Calculated properties

Calculations on Ca2 Cu1 Ni1 O6 (P4/mmm) with PBEsol (remark: doubtful) yield a largest single-site spin moment (m_max) of 0.272 μB.
With r2SCAN, we obtain for Al3 Fe1 Li4 O8 (R-3m) a largest single-site spin moment (m_max) of 4.120 μB.